Tl2MgPdF6 [I4/mmm]
functional: r2SCAN meta-GGA
calculated least direct gap: 1.81 eV